Computed values

Crystal, Symmetry, Functional, Remark, Formation enthalpy [eV atom⁻¹], lab value
ordered TiGa0.5Al0.5, "Pmmm, No. 47", LDA, doubtful: it includes the strain energy of another functional's geometry, -0.5, -
LiInAuSn, F-43m, r2SCAN+D3(BJ), -, -0.2, -
rhombohedral Al4C3, "R-3m, No. 166", PBE, -, -0.1, formation enthalpy = -209 kJ/mol (298 K)
CdMn2ZnTe4, Cm, PBEsol, -, -0.1, -
ordered InP0.5As0.5, "P-4m2, No. 115", PBEsol, -, -0.2, -
TaWMo2Se8, "P-6m2, No. 187", LDA, doubtful: it includes the strain energy of another functional's geometry, -0.7, -
GeGa2Te4, "R3m, No. 160", rev-vdW-DF2, doubtful: it includes the strain energy of another functional's geometry, -0.2, -
ordered Sn0.25Ge0.5Si0.25O2, "Imm2, No. 44", PW91, doubtful: it includes the strain energy of another functional's geometry, -1.7, -
cubic GeSe, -, MS2, -, -0.2, "GeSe (Pnma): formation enthalpy = -50.3 kJ/mol (298.15 K, fluorine combustion calorimetry)"
NbP2, "C2/m, No. 12", PBEsol, -, -0.8, -
Ti2VWMn4, "R-3m, No. 166", PBEsol, -, -0.3, -
Ir2PdNiSi4, "Pm, No. 6", PBEsol, doubtful: it includes the strain energy of another functional's geometry, -0.7, -
Ti4MnAs, "P4/mcc, No. 124", PBE, -, -0.4, -
RuNiAg, "Fmm2, No. 42", r2SCAN, doubtful: it includes the strain energy of another functional's geometry, 0.4, -
HgTe, P63/mmc, LDA, -, 0.0, "HgTe (F-43m): formation enthalpy = -7.6 kcal/mol, or -0.165 eV/atom (298 K)"
Cu2AgSn2, P3m1, PBE, -, 0.1, -
CaZrP2, "R-3m, No. 166", PBE, -, -1.3, -
GaS, "P63/mmc, No. 194", PBE+D3(BJ), -, -0.5, "GaS (hexagonal, P63/mmc): formation enthalpy = -209.2 kJ/mol (298 K)"
ordered Sc0.5In0.25Al0.25N, "Pmmm, No. 47", PBEsol, -, -1.2, -
hexagonal ReB2, -, rev-vdW-DF2, doubtful: it includes the strain energy of another functional's geometry, -0.4, -
MnZn3, "P63/mmc, No. 194", PBEsol, -, 0.0, -
ZrTa2C3, "P21/m, No. 11", PBE, doubtful: it includes the strain energy of another functional's geometry, -0.8, -
ScIn2AlN4, Cm, r2SCAN, doubtful: it includes the strain energy of another functional's geometry, -0.9, -
Al3N2P, "Imm2, No. 44", LDA, -, -1.2, -